| Formula | Case | Functional | Remark | Initial-state In 1s binding energy relative to the average for indium in the defect-free film [eV] | Defect-induced initial-state shift in the In 1s binding energy of the same atom [eV] |
|---|---|---|---|---|---|
| amorphous InGaZnO₄ with a low mass density of 5.24 g cm⁻³ | In atom (bonded to 5 O; 3.81 Å from the defect) at an O vacancy holding two H (charge +2; as one H on metal and a hydroxyl; the missing O was bonded to 2 In and 1 Ga; nearest metals Ga at 1.8 Å, In at 2.3 Å, In at 2.4 Å, Ga at 3.2 Å and In at 3.4 Å) | DFT (r2SCAN) | not checked against measurements; a learned potential made the glass; without the cell's charged background, about 0.2 eV higher per unit of positive charge; with the core hole its sign may differ | 0.41 | 0.07 |
| amorphous indium-zinc oxide (1:1 In:Zn) | In atom (neighbours O at 2.11, 2.11, 2.18 and 2.20 Å; H at 1.86 Å; nearest metal Zn at 3.03 Å; 1.86 Å from the defect) at an O vacancy holding one H (charge +1; as H on metal; the missing O was bonded to 2 In and 1 Zn; nearest metals Zn at 1.9 Å, In at 1.9 Å, In at 2.1 Å, Zn at 3.4 Å and Zn at 3.5 Å) | DFT (r2SCAN) | not checked against measurements; a learned potential made the glass; without the cell's charged background, about 0.2 eV higher per unit of positive charge; with the core hole its sign may differ | 0.48 | 0.73 |
| amorphous In-Ga-Zn-O (In:Ga:Zn = 3:1:1) | In atom (bonded to 6 O; 3.22 Å from the defect) at interstitial H (charge +1; as a hydroxyl; nearest metals In at 2.6 Å, In at 2.6 Å, In at 2.8 Å, In at 2.9 Å and In at 3.1 Å) | DFT (r2SCAN) | not checked against measurements; a learned potential made the glass; without the cell's charged background, about 0.2 eV higher per unit of positive charge; with the core hole its sign may differ | -0.23 | 0.14 |
| amorphous indium-gallium oxide (3:1 In:Ga) | In atom (bonded to 5 O and 1 H; to 6 O without the defect; 2.06 Å from the defect) at an O vacancy holding one H (charge +1; as H on metal; the missing O was bonded to 1 In and 2 Ga; nearest metals Ga at 1.8 Å, Ga at 2.2 Å, In at 2.3 Å, In at 3.2 Å and Ga at 3.2 Å) | DFT (r2SCAN) | not checked against measurements; a learned potential made the glass; without the cell's charged background, about 0.2 eV higher per unit of positive charge; with the core hole its sign may differ | -0.16 | 0.37 |
| amorphous indium-zinc oxide (1:3 In:Zn) | In atom (bonded to 6 O; 3.16 Å from the defect) at an O vacancy holding one H (charge -1; as H on metal; the missing O was bonded to 1 In and 3 Zn; nearest metals Zn at 1.5 Å, Zn at 2.0 Å, Zn at 2.1 Å, In at 2.1 Å and In at 3.5 Å) | DFT (r2SCAN) | not checked against measurements; a learned potential made the glass; it may ionize in a larger cell; metals trap two of the electrons, and in HSE06 such forms are almost never as stable as charge +1; without the cell's charged background, about 0.2 eV higher per unit of positive charge; with the core hole its sign may differ | 0.15 | 0.16 |
| In₂O₃ (amorphous) | In atom (bonded to 4 O; to 5 O without the defect; 3.67 Å from the defect) at an O vacancy holding one H (charge +1; as H on metal; the missing O was bonded to 4 In; nearest metals In at 2.0 Å, In at 2.5 Å, In at 2.6 Å, In at 3.0 Å and In at 3.7 Å) | DFT (r2SCAN) | not checked against measurements; a learned potential made the glass; without the cell's charged background, about 0.2 eV higher per unit of positive charge; with the core hole its sign may differ | 0.38 | 0.26 |
| amorphous In-Ga-Zn-O (In:Ga:Zn = 5:1:3) | In atom (bonded to 5 O; to 6 O without the defect; 2.66 Å from the defect) at an O vacancy (charge 0; the missing O was bonded to 3 In and 1 Zn; nearest metals In at 1.7 Å, In at 1.8 Å, In at 2.7 Å, Zn at 2.7 Å and In at 3.6 Å) | DFT (r2SCAN) | not checked against measurements; a learned potential made the glass; with the core hole its sign may differ | -0.19 | 0.21 |
| amorphous In-Ga-Zn-O (In:Ga:Zn = 10:1:1) | In atom (bonded to 6 O; 3.39 Å from the defect) at interstitial H (charge +1; as a hydroxyl; nearest metals In at 2.5 Å, In at 2.7 Å, Ga at 2.7 Å, In at 2.8 Å and In at 2.9 Å) | DFT (r2SCAN) | not checked against measurements; a learned potential made the glass; includes a lasting rearrangement of the glass; without the cell's charged background, about 0.2 eV higher per unit of positive charge; with the core hole its sign may differ | -0.09 | 0.18 |
| amorphous In-Ga-Zn-O (In:Ga:Zn = 4:1:1) | In atom (bonded to 6 O; 3.77 Å from the defect) (the higher in shift of 2 such) at an O vacancy (charge +2; the missing O was bonded to 2 In, 1 Ga and 1 Zn; nearest metals Ga at 2.3 Å, In at 2.3 Å, In at 2.5 Å, Zn at 2.7 Å and In at 3.6 Å) | DFT (r2SCAN) | not checked against measurements; a learned potential made the glass; includes a lasting rearrangement of the glass; without the cell's charged background, about 0.2 eV higher per unit of positive charge; with the core hole its sign may differ | 0.35 | 0.06 |
| amorphous In-Ga-Zn-O (In:Ga:Zn = 2:1:1) | In atom (bonded to 5 O; 3.33 Å from the defect) at interstitial H (charge -1; as H on metal; nearest metals In at 1.9 Å, In at 2.0 Å, Ga at 3.2 Å, Ga at 3.3 Å and In at 3.3 Å) | DFT (r2SCAN) | not checked against measurements; a learned potential made the glass; usually not the lowest form at this charge; without the cell's charged background, about 0.2 eV higher per unit of positive charge; with the core hole its sign may differ | -0.15 | -0.01 |
| amorphous In-Ga oxide (In:Ga = 2:1) | In atom (bonded to 6 O; 3.24 Å from the defect) at interstitial H (charge -1; as H on metal; nearest metals In at 1.8 Å, In at 2.2 Å, In at 2.5 Å, In at 3.0 Å and In at 3.2 Å) | DFT (r2SCAN) | not checked against measurements; a learned potential made the glass; usually not the lowest form at this charge; includes a lasting rearrangement of the glass; without the cell's charged background, about 0.2 eV higher per unit of positive charge; with the core hole its sign may differ | -0.07 | 0.16 |
| amorphous In-Ga-Zn-O (In:Ga:Zn = 4:2:3) | In atom (bonded to 5 O; to 6 O without the defect; 2.20 Å from the defect) at an O vacancy (charge +2; the missing O was bonded to 1 In, 2 Ga and 1 Zn; nearest metals In at 2.2 Å, Ga at 2.2 Å, Ga at 2.4 Å, Zn at 3.1 Å and Ga at 3.2 Å) | DFT (r2SCAN) | not checked against measurements; a learned potential made the glass; the structure isn't a minimum in HSE06; without the cell's charged background, about 0.2 eV higher per unit of positive charge; with the core hole its sign may differ | 0.43 | 0.46 |